Q: What does RPA@r2SCAN give for WNb in Cmmm?
A: The total-energy difference E − E(ordered Fd-3m) is 18.36 meV per atom.

Task: estimate the DFT (LDA) result for WTi in P4/mmm (remark: doubtful: it includes the strain energy of another functional's geometry).
Answer: total-energy difference E − E(ordered Fd-3m) 113.5 meV per atom